First-principles data

P21/c Hf0.25Zr0.75O2 with 6.25% of the cations replaced by Ba, charge-balanced by O vacancies at 3.12% site concentration, fully relaxed Zr23Hf7Ba2O62 supercell, one special quasi-random structure by r2SCAN+rVV10 => average first-shell bond length of Ba 2.572 Å, average first-shell bond length of Hf 2.129 Å